DFT results

HSE gives the (010) triclinic Pt2Au2Cu3 surface (space group No. 2) (10.7-Å-thick slab) a computed band gap of 0.0 eV.

GGA-PBEsol predicts that substitutional tungsten on the titanium site (next to 2 Au, 6 Ga and 4 Ti) in orthorhombic Ti6AuGa5 (space group No. 71) (1 in every 18 substituted) has a DOS near EF (about ±0.4 eV) of 0.767 states/eV per atom.

SevenNet-l3i5 (machine-learned potential) gives substitutional rhodium on the niobium site in beta-Nb2C (1 in every 18 substituted) a ΔE_sub of 1.2 eV.

GGA-PBEsol gives Y6GaSb2 (space group P-62m) a DOS near EF (about ±0.2 eV) of 1.689 states/eV per atom, a shear modulus (VRH average) of 33.56 GPa, a VRH Young's modulus of 85.72 GPa, an elastic constant C11 of 110.3 GPa, an elastic constant C12 of 50.19 GPa and an elastic constant C13 of 43.49 GPa.